{"formula": "intermetallic Cu4Ag", "sg": "I4/m, no. 87", "case": "(121)-oriented surface", "xc": "r2SCAN", "r2SCAN molecular adsorption energy of H2O [eV]": -0.31}